Simulation summary

formula & case & method & remark & reaction energy per molecule (from the uncoated surface and the gas, negative if favourable) [eV] \\
\hline
bare Mo(110) & ordered monolayer of the carboxylic acid C9H18O2 (R-COOH → RCOO* + ½ H2, R = octyl), 4.77 molecules per nm², 1 per cell & BEEF-vdW on rev-vdW-DF2 geometries & not checked against measurements; a carboxylate has bent over, and binds through its carbon too & -2.15 \\